Computed values

[PBEsol] TlGaTeSe (space group Ima2): mean distance from Se to its 2 nearest neighbours = 2.446 Å
[r2SCAN] Ge3Sb2SeS2Te3 (space group Cm): mean distance from Se to its 2 nearest neighbours = 2.713 Å, mean distance from S to its 2 nearest neighbours = 2.535 Å